## Na2UO3 (space group C2/m)
DFT-PBEsol results
remark: without LO-TO splitting
highest Γ-point phonon frequency: 509 1/cm

## BaZnPb2 (space group I4/mmm)
DFT-PBEsol results
remark: without LO-TO splitting
highest Γ-point phonon frequency: 126 1/cm

## Pd8Cu (space group I4/mmm)
GFN1-xTB (tight binding) results
remark: without LO-TO splitting
highest Γ-point phonon frequency: 168 1/cm

## LuZnSbO (space group P4/nmm)
MACE-MPA-0 (machine-learned potential) results
remark: doubtful: it relaxed to a cell whose proportions differ from the given one's by over 8%; without LO-TO splitting
highest Γ-point phonon frequency: 451 1/cm

## LaAu4In3 (space group P4/mmm)
PET-OMAD-S (machine-learned potential) results
remark: without LO-TO splitting
highest Γ-point phonon frequency: 182 1/cm

## Sr4MgTe5 (space group I4/mmm)
MACE-MPA-0 (machine-learned potential) results
remark: without LO-TO splitting
highest Γ-point phonon frequency: 185 1/cm

## Na2Ga2GeSn (space group P-6m2)
PBEsol+SOC results
remark: without LO-TO splitting
highest Γ-point phonon frequency: 227 1/cm

## Cu3NO3Se (space group R3c)
MACE-MPA-0 (machine-learned potential) results
remark: without LO-TO splitting
highest Γ-point phonon frequency: 570 1/cm

## C14H14N4O6 (space group P-1), +3% uniaxial strain along [100], other dimensions held
r2SCAN+D3(BJ) results
remark: without LO-TO splitting
highest Γ-point phonon frequency: 3452 1/cm

## IrAg (space group Pm-3m)
PET-OMat-S (machine-learned potential) results
remark: without LO-TO splitting
highest Γ-point phonon frequency: 187 1/cm

## Li2PbF6 (space group P321)
PET-MAD-S 1.6 (machine-learned potential) results
remark: without LO-TO splitting
highest Γ-point phonon frequency: 536 1/cm

## Au2Ag3NiIn2 (space group Amm2)
DFT-PBEsol results
remark: without LO-TO splitting
highest Γ-point phonon frequency: 180 1/cm

## Co6Pd5Ni (space group Immm)
EAM (force field) results
remark: doubtful: it relaxed to a cell whose proportions differ from the given one's by over 8%; without LO-TO splitting
highest Γ-point phonon frequency: 264 1/cm

## PuRh3 (space group Pm-3m), +2.4% biaxial strain in the (111) plane
DFT-r2SCAN results
remark: without LO-TO splitting
highest Γ-point phonon frequency: 178 1/cm

## Nb3Ru5Co4 (space group Pmmm)
MACE-MPA-0 (machine-learned potential) results
remark: without LO-TO splitting
highest Γ-point phonon frequency: 216 1/cm

## Cd8S5SeTe2 (space group P2/m)
MACE-MPA-0 (machine-learned potential) results
remark: without LO-TO splitting
highest Γ-point phonon frequency: 215 1/cm